With HISS, we obtain for a dangling bond on an O atom bonded to three Hf, near the interface between amorphous HfO$_2$ and 1L WS$_2$ (1.5 Å into the amorphous HfO2 from interface 2) (remark: one site in one model; the defect moves or rebonds away from this site; the same calculation in HSE06 missed its lab check) a (+1/-1) charge transition level above the VBM of monolayer WS$_2$ of 0.20 eV.